Calculated properties

r²SCAN gives a pair made of interstitial H and Si-site Al in sinoite (Si2N2O) (in the q = 0 charge state) (remark: such values missed their lab check) a N 1s initial-state CLS (binding-energy scale, perfect-crystal reference) of one atom at a distance of 1.1 Å from the defect centre of 1.54 eV, an O 1s initial-state CLS (binding-energy scale, perfect-crystal reference) of one atom at a distance of 1.9 Å from the defect centre of -0.93 eV, a N 1s initial-state CLS (binding-energy scale, perfect-crystal reference) of one atom at a distance of 2.3 Å from the defect centre of -0.85 eV, a Si 2p initial-state CLS (binding-energy scale, perfect-crystal reference) of one atom at a distance of 2.4 Å from the defect centre of 0.47 eV, a Si 2p initial-state CLS (binding-energy scale, perfect-crystal reference) of one atom at a distance of 2.5 Å from the defect centre of 0.46 eV and a N 1s initial-state CLS (binding-energy scale, perfect-crystal reference) of one atom at a distance of 2.7 Å from the defect centre of -0.71 eV.
r²SCAN gives Ga-site Li in wurtzite GaN [#186] (in the q = -2 charge state) (remark: such values missed their lab check) a N 1s ΔBE (initial state, defective minus perfect crystal, 4-atom average at 2.0 Å from the defect center) of -1.85 eV.